LAK on r²SCAN geometries run on amorphous InGaZnO4, Zn atom (bonded to 5 O; 2.64 Å from the defect) at interstitial H (charge +1; as a hydroxyl; nearest metals Ga at 2.3 Å, Zn at 2.4 Å, Zn at 2.6 Å, In at 2.8 Å and In at 2.8 Å) (remark: such values missed their lab check; a learned potential made the glass; includes a lasting rearrangement of the glass) finished: ⁶⁷Zn quadrupole coupling C_Q (eQV_zz/h) = 16.2 MHz
LAK on r²SCAN geometries run on amorphous In-Zn-O with In:Zn = 1:3, Zn atom (bonded to 4 O at 1.95 to 2.02 Å) (the higher in coupling of 2 such), pristine structure from quench run 2 (remark: such values missed their lab check; a learned potential made the glass) finished: ⁶⁷Zn quadrupole coupling C_Q (eQV_zz/h) = -12.0 MHz
LAK on r²SCAN geometries run on a-InGaZnO (In:Ga:Zn = 2:2:1), Zn atom (bonded to 5 O; 3.69 Å from the defect) at interstitial H (charge -1; as H on metal; nearest metals Ga at 1.8 Å, Zn at 1.9 Å, In at 2.0 Å, Ga at 3.3 Å and Zn at 3.7 Å) (remark: such values missed their lab check; a learned potential made the glass; usually not the lowest form at this charge) finished: ⁶⁷Zn quadrupole coupling C_Q (eQV_zz/h) = 8.9 MHz
LAK on r²SCAN geometries run on amorphous In-Ga-Zn oxide (In:Ga:Zn = 3:1:2), Zn atom (bonded to 4 O; 3.60 Å from the defect) at an O vacancy (charge 0; the missing O was bonded to 1 In, 1 Ga and 2 Zn; nearest metals Ga at 1.7 Å, Zn at 1.8 Å, Zn at 1.9 Å, In at 2.6 Å and Ga at 3.3 Å) (remark: such values missed their lab check; a learned potential made the glass) finished: ⁶⁷Zn quadrupole coupling C_Q (eQV_zz/h) = -18.6 MHz